First-principles data

formula, space group, theory, B_0 [GPa]
Li2IBr, I-42d, DFT (PBEsol), 18
Cs3F2Br, P-3m1, SevenNet-0+D3(BJ) (machine-learned potential), 18
Ga3Al4Sb7, I-4m2, PET-MAD-S 1.6+D3(BJ) (machine-learned potential), 52
Sc2ZrRu3Si3, Amm2, DFT (PBEsol), 182
MgAg2Al2, C2/m, DFT (PBEsol), 83
MgZrAuZn, F-43m, DFT (PBEsol), 112
HfSnGe2O8, Cmm2, DFT (PBEsol), 212
SrPbSn2O6, R3, DFT (PBEsol), 104
TaCo2B2, I4/mmm, hybrid DFT (HSE06), 323
In4Ga2N3As3, P3m1, DFT (PBEsol), 82
AlCo6P4, P-6m2, DFT (PBEsol), 237
Mg6GeO8, Fm-3m, MACE-MPA-0 (machine-learned potential), 132
TiMo2Mn, F-43m, hybrid DFT (HSE06), 237
CdGeSe2, P4/mmm, hybrid DFT (HSE06), 66
CaIn3, Pm-3m, hybrid DFT (HSE06), 39
Sn2NbTe6, C2/m, r²SCAN+rVV10, 31
Sc2Ru4ZnGa, P4/mmm, MACE-MPA-0 (machine-learned potential), 146
Sr4AuGa, P4/mmm, MACE-MPA-0 (machine-learned potential), 22
Mg2NiCu, P4/mmm, PET-OMat-S (machine-learned potential), 78
TiVW2N2, Imm2, DFT (PBEsol), 293
Nb2AuC, P63/mmc, DFT (PBEsol), 213
CsMgInBr2Cl4, C2, PET-OMat-S (machine-learned potential), 14
BeAl2SiN4, I-42m, DFT (PBEsol), 210
Mn2CoRu3Sn2, Fmmm, MACE-MPA-0 (machine-learned potential), 194
CaCu2P4, I4/mmm, DFT (PBEsol), 92
Ga5PAs2Sb2, Imm2, PET-OMat-S (machine-learned potential), 54
Ag2Se, Pnma, DFT (r2SCAN), 65
Ru3CdSiGe, I4/mmm, PET-OMat-S (machine-learned potential), 177
Sr2TiO4, Pbam, PET-MAD-S 1.6+D3(BJ) (machine-learned potential), 127
CsH2SI, Pmma, DFT (PBEsol), 6
Zr3C2P, P63/mmc, DFT (PBEsol), 200
CsRbLi2SnSe4, P2, DFT (PBEsol), 15